α-cristobalite SiO2(101) surface with 4.9 single silanols/nm², etch step (*O)2SiCl2 + Cl2(g) → (*O)SiCl3 + *OCl (Cl2 breaking the Si-O back bond; once the site has reacted with 1 HCl), 1.63 nm² cell | HSE06-D3(BJ)//r²SCAN+rVV10 (remark: r2SCAN+rVV10 missed its lab check on barriers; a lower path may exist) | activation barrier (from the adsorbed state) 3.08 eV | transition-state energy (relative to the separated reactants) 2.73 eV | reverse barrier 1.45 eV | overall barrier (largest rise from any state to a later one) 3.08 eV
germanium (100)-(2×1) whose dimers each hold one SH and one hydrogen, with all SH on the same side of the row, etch step (*Ge)2(*GeH)Ge(SH) + H2O(g) → (*Ge)2Ge(OH)(SH) + *GeH2 (H2O breaking the Ge-Ge dimer bond), at a site where one Ge atom starts bonded to S at 2.26, Ge at 2.45, Ge at 2.46, Ge at 2.50 Å, 1.28 nm² cell | r²SCAN+rVV10 (remark: this method missed its lab check on barriers) | activation barrier (from the adsorbed state) 1.30 eV | transition-state energy (relative to the separated reactants) 0.89 eV | reverse barrier 0.94 eV
β-phase Si3N4 (0001) surface functionalized with NH2 at 6.0 groups/nm² and NH at 6.0 groups/nm², etch step (*N)2(*NH)SiBr + HF(g) → (*N)2SiBrF···*NH2 (HF adding across the Si-N back bond (to *NH)), 1.50 nm² cell | rev-vdW-DF2//r²SCAN+rVV10 (remark: r2SCAN+rVV10 missed its lab check on barriers; a higher saddle may lie on the way) | activation barrier (from the adsorbed state) 1.50 eV
2×1-reconstructed silicon (001) surface passivated with hydrogen, reaction GeH3(g) + H* → GeH4(g) (abstraction by a radical) at a surface Ge atom next to Ge, 2.36 nm² cell | r²SCAN+rVV10 (remark: this method missed its lab check on barriers; no saddle was found) | activation barrier (from the start of the path) 0.00 eV | overall barrier (largest rise from any state to a later one, desorption included) 0.21 eV
otherwise bare Si(001)-(2×1), reaction SiHCl2* → SiCl2* + H* (decomposition of an adsorbed fragment; the group's H moves to a surface Si atom that is three or more bonds from its site, and its Si atom bonds to a surface Si atom that is bonded to its site) at neighbouring atoms of two dimers in one row (Si-SiHCl2 and Si-H), 2.36 nm² cell | rev-vdW-DF2//r²SCAN+rVV10 (remark: r2SCAN+rVV10 missed its lab check on barriers; a lower path may exist; the reference surface isn't in its lowest form; the reference surface relaxed to a lower form) | activation barrier 0.89 eV | reverse barrier 1.65 eV
uncovered GaAs(110) surface, reaction TiCl4 → TiCl3* + Cl* (dissociative adsorption), 1.35 nm² cell | rev-vdW-DF2//r²SCAN+rVV10 (remark: r2SCAN+rVV10 missed its lab check on barriers) | activation barrier (from the adsorbed state) 0.20 eV | transition-state energy (relative to the separated reactants) -0.53 eV | reverse barrier 0.28 eV | overall barrier (largest rise from any state to a later one) 0.20 eV
bare Pd(111), reaction H2O → OH* + H* (dissociative adsorption), 1.05 nm² cell | RPBE//r²SCAN+rVV10 (remark: r2SCAN+rVV10 missed its lab check on barriers; its electronic state is in doubt) | activation barrier (from the adsorbed state) 1.21 eV | transition-state energy (relative to the separated reactants) 1.22 eV | reverse barrier 0.57 eV
amorphous HfO2 with 6.7 OH per nm², etch step *Hf + *OH + HF(g) + NH3(g) → *Hf-F + H2O(g) + NH3(g) (HF turning OH into H2O, with NH3 as the proton's relay), 1.19 nm² cell | r²SCAN+rVV10 (remark: not checked against measurements; a higher saddle may lie on the way; one patch of a glass that a learned potential made; the saddle covers only a later part of the step) | activation barrier (from the start of the path) 0.04 eV | transition-state energy (relative to the separated reactants) -1.63 eV
β-ZrF4(100) with one added ZrF4 unit, ligand transfer F* + AlCl(CH3)2 → Cl* + AlF(CH3)2, which hands Cl to the added Zr atom (originally bonded to 6 F; already with 2 Cl in place of as many F), 1.54 nm² cell | r²SCAN+rVV10 (remark: this method missed its lab check on barriers; a higher saddle may lie on the way; a lower path may exist; the barrier may be largely the molecule's release from another site) | activation barrier (from the adsorbed state) 1.24 eV | transition-state energy (relative to the separated reactants) -0.51 eV | reverse barrier (from the adsorbed products) 0.44 eV | overall barrier (largest rise from any state to a later one, desorption included) 1.94 eV
otherwise H-covered 3C-SiC(001)-2×1, reaction SiH2(g) + CH3* → CH2(SiH3)* (insertion in a surface bond) at a surface Si atom, a neighbouring Si bears H, 1.52 nm² cell | r²SCAN+rVV10 (remark: not checked against measurements) | activation barrier (from the adsorbed state) 0.57 eV | reverse barrier 2.94 eV
clean Nb(110), reaction W(CO)6 → W(CO)5* + CO* (dissociative adsorption), 1.23 nm² cell | r²SCAN+rVV10 (remark: this method missed its lab check on barriers; a higher saddle may lie on the way; a lower path may exist; the saddle covers only a later part of the step; the saddle may be that of another motion) | activation barrier (from the adsorbed state) 0.87 eV | transition-state energy (relative to the separated reactants) -6.84 eV
otherwise Cl-passivated Ge(001)-2×1 surface, reaction Br* + H* → HBr(g) (recombinative desorption) at the two atoms of one dimer (Ge-Br and Sn-H), 2.56 nm² cell | RPBE//r²SCAN+rVV10 (remark: r2SCAN+rVV10 missed its lab check on barriers) | activation barrier 1.04 eV | reverse barrier (from the adsorbed products) 0.29 eV | overall barrier (largest rise from any state to a later one, desorption included) 1.04 eV